Calculations on Ta₂SiC (space group P6₃/mmc) with DFT (r2SCAN) yield a root-mean-square Fermi velocity of 6.27 10⁵ m/s, a plasma frequency along a of 4.12 eV, a plasma frequency along b of 4.12 eV and a plasma frequency along c of 5.38 eV. With DFT (r2SCAN), we obtain for Hf2Si (space group I4/mcm) a root-mean-square Fermi velocity of 4.81 10⁵ m/s, a plasma frequency along a of 2.79 eV, a plasma frequency along b of 2.79 eV and a plasma frequency along c of 4.81 eV. Calculations on D019 GaTi₃ with DFT (r2SCAN) yield a root-mean-square Fermi velocity of 2.52 10⁵ m/s, a plasma frequency along a of 1.96 eV, a plasma frequency along b of 1.96 eV and a plasma frequency along c of 3.16 eV. With DFT (r2SCAN), we obtain for AlAu₃Cu₄ (space group Immm) a root-mean-square Fermi velocity of 9.78 10⁵ m/s, a plasma frequency along a of 7.06 eV, a plasma frequency along b of 6.62 eV and a plasma frequency along c of 5.53 eV. With DFT (r2SCAN), we obtain for RuSb (space group Pnma) a root-mean-square Fermi velocity of 3.25 10⁵ m/s, a plasma frequency along a of 3.09 eV, a plasma frequency along b of 4.55 eV and a plasma frequency along c of 3.49 eV. Calculations on Y₂Ge₃ (space group Immm) with DFT (r2SCAN) yield a root-mean-square Fermi velocity of 6.22 10⁵ m/s, a plasma frequency along a of 3.14 eV, a plasma frequency along b of 4.87 eV and a plasma frequency along c of 3.13 eV. Calculations on W₂Pr₂C₃ (space group C2/m) with DFT (r2SCAN) yield a root-mean-square Fermi velocity of 4.46 10⁵ m/s, a plasma frequency along a of 3.04 eV, a plasma frequency along b of 2.88 eV and a plasma frequency along c of 2.49 eV. With DFT (r2SCAN), we obtain for Hf₃NaN₄ (space group Pm3̄m) a root-mean-square Fermi velocity of 10.02 10⁵ m/s, a plasma frequency along a of 5.20 eV, a plasma frequency along b of 5.20 eV and a plasma frequency along c of 5.20 eV.